Simulation summary

La₂TiIr₃Ge₄ (P4̄m2) by r2SCAN => DOS(E_F) (with SOC) 0.66 per eV per atom